Computed values

At the DFT-PBEsol level, SiGe (space group R-3m, #166) (uniaxial [11-20] strain of +3%, laterally clamped) shows an E_strain of 9.285 meV atom⁻¹ and a σ (uniaxial, tension positive) of 4.515 GPa.
At the DFT-PBEsol level, Li2TaNbO6 (space group R-3, #148) (external pressure of 8 GPa) shows a hole effective mass (harmonic mean over directions) of 0.725 m₀.
At the DFT-PBE level, Ba2SrZr3O9 (space group Pmm2) (on the lattice of Ba2SrTi3O9) shows an average distance from each atom to its closest neighbor of 2.141 angstrom and an average nearest-neighbor distance at the 5-coordinate Zr site of 1.997 angstrom.
At the DFT-PBEsol level, TiWO5 (space group Pmc21, #26) shows a V/N of 15.9 Å3/atom.